[HSE06 ΔSCF on r²SCAN+rVV10 geometries] bare (-111) surface of monoclinic HfO2, surface Hf atom (bonded to 6 O, and to O of the adsorbate; 0.9 Å below the adsorbate-free surface's top heavy atom; one of 2 alike) beside intact adsorbed CoCp(CO)2, adsorption density 0.76 nm⁻² (remark: its lab check passed, but had no case like this; its calibration, in a metal, may not carry over; less sure, as electrons probably drifted into a level that the hole pulls down; less sure for a transition metal in a compound): Hf 4f7/2 BE (vs. E_vac of the adsorbate-free surface, one-point calibration to experiment) = 21.61 eV
[r²SCAN ΔSCF on r²SCAN+rVV10 geometries] bare Ru(0001), Hf atom (bonded to H and 8 C, and to 4 Ru of the surface) of intact adsorbed HfCp2Me2, coverage 0.99 per nm² (remark: its lab check passed, but had no case like this; partly dissociated, with a bond stretched by over 18%; its calibration, in a metal, may not carry over; less sure for a transition metal in a compound): Hf 4f7/2 binding energy (referenced to the Fermi level, calibrated to one measured line) = 15.38 eV
[r²SCAN ΔSCF on r²SCAN+rVV10 geometries] α-cristobalite SiO2 (101) with silanol number αOH = 4.9 nm⁻² (single silanols), Hf atom (in C4H11HfO2; bonded to H and 2 O, and to 2 O of the surface) of the adsorbed product of the step O-Hf(OEt)3* → O-HfH(OEt)2* + MeCH=O (earlier: Hf(OEt)4 monomer binds at O-H and loses OEt as EtOH), adsorption density 0.61 nm⁻² (remark: its lab check passed, but had no case like this; its calibration, in a metal, may not carry over; the product may have lower forms; less sure for a transition metal in a compound): Hf 4f7/2 BE (vs. E_vac of the adsorbate-free surface, one-point calibration to experiment) = 21.86 eV